First-principles data

According to PBE, ordered Sn0.25Si0.25Ge0.5 in Pmn21 has a near-Fermi-level density of states (DOS, window half-width ≈ 0.4 eV) of 0.049 states/eV per atom.

According to revTPSS, Hf2Ti6C5 in R-3m has a near-Fermi-level density of states (DOS, window half-width ≈ 0.4 eV) of 0.475 states/eV per atom.

At the PBEsol level, CdSn2Te3 in P-3m1 (remark: doubtful) shows a near-Fermi-level density of states (DOS, window half-width ≈ 0.4 eV) of 0.215 states/eV per atom.

At the PBEsol level, Ge substituting for In in SbIn2Bi3 in P-6m2 (1 in 8) shows a near-Fermi-level density of states (DOS, window half-width ≈ 0.4 eV) of 0.560 states/eV per atom.

At the PBE level, a N-on-Se substitution (NSe) (site 1 of 2) in Pt2SSe2Te in Pm (on 1 of 8 sublattice sites) shows a near-Fermi-level density of states (DOS, window half-width ≈ 0.4 eV) of 0.302 states/eV per atom.

According to TPSS, Se substituting for Br in PtPBr in P3m1 (1 in 9) has a near-Fermi-level density of states (DOS, window half-width ≈ 0.4 eV) of 0.252 states/eV per atom.

According to LDA, a neutral vanadium antisite on the Mo site in VMoB4 in Pmmm (periodic cell with 24 atoms) has a near-Fermi-level density of states (DOS, window half-width ≈ 0.4 eV) of 0.445 states/eV per atom.

At the PBE level, Ni3Pt5GeSi3 in Pm shows a near-Fermi-level density of states (DOS, window half-width ≈ 0.4 eV) of 0.294 states/eV per atom.

At the PBE level, MgAl5 in C2/m shows a near-Fermi-level density of states (DOS, window half-width ≈ 0.4 eV) of 0.404 states/eV per atom.

At the PBE level, an Ag-on-Ni substitution (AgNi) in NiTi in P21/m (12.5% Ag-doped, under -1.5% (010) epitaxial strain) shows a near-Fermi-level density of states (DOS, window half-width ≈ 0.4 eV) of 1.016 states/eV per atom.

At the rev-vdW-DF2 level, a neutral Se vacancy (site 4 of 4) in NbW3Se8 in Pmm2 (24-atom cell) shows a near-Fermi-level density of states (DOS, window half-width ≈ 0.4 eV) of 0.209 states/eV per atom.

At the r2SCAN level, NiAs-type PtSn in P63/mmc shows a near-Fermi-level density of states (DOS, window half-width ≈ 0.4 eV) of 0.362 states/eV per atom.

According to PBE, MoTaS4 in P-6m2 has a near-Fermi-level density of states (DOS, window half-width ≈ 0.4 eV) of 0.329 states/eV per atom.

According to r2SCAN, Al3In in Pm-3m has a near-Fermi-level density of states (DOS, window half-width ≈ 0.4 eV) of 0.418 states/eV per atom and a ΔE_mix vs. Fm-3m Al and Fm-3m In of 176.3 meV per atom.

According to PBE, Ta3Al3C5 in Cm has a near-Fermi-level density of states (DOS, window half-width ≈ 0.4 eV) of 0.281 states/eV per atom.

At the PBE level, TaWN2 in Imm2 shows a near-Fermi-level density of states (DOS, window half-width ≈ 0.4 eV) of 0.374 states/eV per atom.

According to rSCAN, the neutral In vacancy (VIn) (site 2 of 3) in In3Al3N4P2 in P3m1 (periodic cell with 36 atoms) has a near-Fermi-level density of states (DOS, window half-width ≈ 0.4 eV) of 0.108 states/eV per atom.

According to PBE, the neutral Bi vacancy (VBi) (6-fold site) in Rb2Bi3 in Fmmm (periodic cell with 30 atoms) has a near-Fermi-level density of states (DOS, window half-width ≈ 0.4 eV) of 0.499 states/eV per atom.

At the LDA level, ordered TiSi0.75Ge0.25 in Cmmm shows a near-Fermi-level density of states (DOS, window half-width ≈ 0.4 eV) of 0.602 states/eV per atom.

According to PBE, Ag substituting for Pt (site 3 of 4) in Pt4GeSi3 in Pm (1 in 16) has a near-Fermi-level density of states (DOS, window half-width ≈ 0.4 eV) of 0.273 states/eV per atom.

According to r2SCAN, Co substituting for Fe in LiFeP in P4/nmm (1 in 8) has a near-Fermi-level density of states (DOS, window half-width ≈ 0.4 eV) of 0.409 states/eV per atom.

At the PBE level, a neutral Sb antisite on the B site (SbB) in GaBSb2 in R3m (periodic cell with 28 atoms) shows a near-Fermi-level density of states (DOS, window half-width ≈ 0.4 eV) of 0.118 states/eV per atom.

At the PBE level, RuNi in R-3m (biaxial ε_∥ = -0.8% in (0001) ∥ {111}_cubic) shows a near-Fermi-level density of states (DOS, window half-width ≈ 0.4 eV) of 1.323 states/eV per atom.

At the r2SCAN+D3(BJ)-ATM level, a neutral P-on-B antisite (site 2 of 2) in Ga4B2P5Sb in P3m1 (36-atom cell) shows a near-Fermi-level density of states (DOS, window half-width ≈ 0.4 eV) of 0.109 states/eV per atom.

According to PBE, a Cl-on-N substitution (ClN) in Nb2CN in Imm2 (on 1 of 8 sublattice sites) has a near-Fermi-level density of states (DOS, window half-width ≈ 0.4 eV) of 0.446 states/eV per atom.

At the PBEsol level, WP in P63mc shows a near-Fermi-level density of states (DOS, window half-width ≈ 0.4 eV) of 0.705 states/eV per atom.

At the LDA level, Se substituting for S (3-fold site) in Mo6SnS8 in R-3 (6.25% Se) (remark: doubtful) shows a near-Fermi-level density of states (DOS, window half-width ≈ 0.4 eV) of 0.470 states/eV per atom.

At the PBE level, an In-on-Hf substitution (In_Hf) in HfVO4 in Cmmm (on 1 of 4 sublattice sites) shows a near-Fermi-level density of states (DOS, window half-width ≈ 0.4 eV) of 0.303 states/eV per atom, a degree of spin polarisation around E_F of 96.31 %, a total spin moment per cell of 2.999 Bohr magnetons and a largest single-site spin moment (m_max) of 0.931 Bohr magnetons.

According to r2SCAN, a Sn-on-Nb substitution (SnNb) (site 1 of 3) in Nb3RuN4 in P3m1 (8.33% Sn-doped, under -0.75% (0001) epitaxial strain) has a near-Fermi-level density of states (DOS, window half-width ≈ 0.4 eV) of 0.367 states/eV per atom.

According to r2SCAN, a C-on-N substitution (CN) in Mn3SnN in R-3m (on 1 of 6 sublattice sites) has a near-Fermi-level density of states (DOS, window half-width ≈ 0.4 eV) of 0.456 states/eV per atom, a total spin moment per cell of 0.000 Bohr magnetons and a largest single-site spin moment (m_max) of 3.155 Bohr magnetons.

At the LDA level, a Hg-on-Al substitution (HgAl) in rock-salt AlAs (on 1 of 16 sublattice sites) shows a near-Fermi-level density of states (DOS, window half-width ≈ 0.4 eV) of 0.415 states/eV per atom.

According to LDA, ordered HfS1.5Te0.5 in P3m1 (remark: doubtful) has a near-Fermi-level density of states (DOS, window half-width ≈ 0.4 eV) of 0.188 states/eV per atom.